DFT-r2SCAN run on CaC2-type C2Y, calcium dopant on an yttrium site (CaY), site fraction 1/8 finished: lattice constant a = 3.692 Å, lattice constant c = 6.201 Å, mean distance from the doped site to its 10 nearest neighbours = 2.677 Å, change in volume per atom = 1.105 %
DFT-PBEsol run on Heusler Co2MnSb finished: lattice constant a = 5.931 Å, density = 9.379 g/cm³, mean distance to the nearest neighbour = 2.568 Å, shortest distance between two atoms = 2.568 Å
PBE+D3(BJ) run on 1T-PtSe2 (P-3m1) finished: lattice constant a = 3.771 Å, lattice constant c = 4.806 Å, density = 9.902 g/cm³, mean distance to the nearest neighbour = 2.527 Å, mean spacing of the layers = 4.806 Å; vs observed: a = 3.724, c = 5.062 Å (trigonal, C6), density = 9.53 g/cm³
DFT-PBEsol run on AlTi (C2/m, monoclinic) finished: lattice constant a = 10.01 Å, lattice constant b = 2.930 Å, lattice constant c = 4.747 Å, density = 3.916 g/cm³, mean distance to the nearest neighbour = 2.741 Å, β of the conventional cell = 114.3 °; vs observed: AlTi (P4/mmm): density = 3.91 g/cm³